DFT results

At the PBEsol level, tetragonal Sr4CaZn (P4/mmm) (biaxial ε∥ = -1.2%, (001) plane) shows a density of states within about 0.2 eV of the Fermi level of 1.113 states/eV per atom, an energy relative to the unstrained cell of 0.917 meV/atom and a mean in-plane stress, positive in tension of -0.338 GPa.
According to LDA, rock-salt CdO (biaxial ε∥ = -1%, (110) plane) has a density of states within about 0.2 eV of the Fermi level of 0.222 states/eV per atom and a mean Fermi velocity of 2.306 10⁵ m/s.
At the r2SCAN level, Mg2Au5P2 (P4/mmm) shows a volume of 17.8 Å³ per atom.
According to r²SCAN+rVV10, monoclinic PtS2F2 (C2/m) (pressure: 3 GPa) has a volume of 17.0 Å³ per atom.